{"formula": "HgZn3S2Se2", "sg": "No. 156", "xc": "PBEsol", "remark": "doubtful", "static dielectric constant": 12.0}
{"formula": "Cd4SnSe5", "sg": "No. 139", "case": "under uniaxial strain of -1% in the [110] direction", "xc": "r2SCAN", "density of states within about 0.2 eV of the Fermi level [states/eV per atom]": 0.138, "energy relative to the unstrained cell [meV/atom]": 0.600, "uniaxial stress, positive in tension [GPa]": -0.910}
{"formula": "Ti2PtNiAl2", "sg": "No. 187", "xc": "PBEsol+DMFT", "largest lasting moment of a d shell in the paramagnet [μB]": 0.234, "largest instantaneous moment of a d shell [μB]": 1.634, "mass enhancement of the quasiparticles": 1.224}
{"formula": "RbIrS2", "sg": "No. 164", "xc": "r2SCAN", "computed band gap [eV]": 1.57}
{"formula": "Ba6SrCa2Zn3", "sg": "No. 35", "xc": "WC", "density of states within about 0.4 eV of the Fermi level [states/eV per atom]": 1.195}
{"formula": "VMoIrRh", "sg": "No. 47", "xc": "r2SCAN+SOC", "formation energy [eV per atom]": -0.36}
{"formula": "ZnPd5Al4", "sg": "No. 123", "case": "lattice parameters set to MgPd5Al4 values", "xc": "r2SCAN+rVV10", "density of states within about 0.2 eV of the Fermi level [states/eV per atom]": 0.322}
{"formula": "SrYSi4", "sg": "I-4m2", "case": "on the lattice of SrYAl4", "xc": "r2SCAN", "mean distance to the nearest neighbour [Å]": 2.703, "mean distance from the Si site to its 3 nearest neighbours [Å]": 2.540}
{"formula": "LaH2Br", "sg": "No. 166", "case": "at 1.5 GPa", "xc": "rVV10", "volume [Å³ per atom]": 18.1}
{"formula": "Al4P3As", "sg": "R3m", "case": "at 4 GPa", "xc": "DD-RSH-CAM", "computed smallest direct gap [eV]": 3.097}
{"formula": "TaW3Ru2", "sg": "No. 65", "xc": "LDA", "density of states within about 0.2 eV of the Fermi level [states/eV per atom]": 1.064}
{"formula": "InGa2Al2As5", "sg": "I-4m2", "xc": "HSE06", "computed band gap [eV]": 1.47}